When IrTaP (Pnma) is calculated with MS-PBEl (remark: doubtful: it includes the strain energy of another functional's geometry), the formation energy from the elements is -0.63 eV per atom. When W5Zr4Ta (P4/mmm) is calculated with PBEsol, the lowest q = 0 optical phonon frequency ν_opt (minus sign if imaginary) is 34.79 cm-1. We ran r²SCAN on Al2Sn6PN (C2/m) and found that its formation energy from the elements is 0.37 eV per atom. We ran r²SCAN on CuLaF6 (R-3) (remark: doubtful) and found that its direction-averaged hole mass mh (harmonic mean) is 2.817 m_e.